Simulation summary

At the r2SCAN+rVV10 level, the band of the O-H stretch of hydrogen-bonded OH bonded to Si (the higher in wavenumber of 2 such; one mode per cell) at the reacting site after the step Hf-O-H* + GaMe3 → Hf-O-GaMe2* + CH4 (earlier: HfCl4 binds at O-H and loses Cl as HCl, then H2O replaces the grafted group's Cl with OH, releasing HCl (three times)) on alpha-cristobalite SiO2 (101) surface carrying 4.9 × 10¹⁴ single silanols/cm² (simulation cell of 1.6 nm²) (remark: the product may have lower forms) shows an average length of the stretching bonds of 0.979 Å, a Cartesian IFC between the bonded atoms in the bond direction of 41.4 eV/Å² and a d(H···O) of 1.87 Å.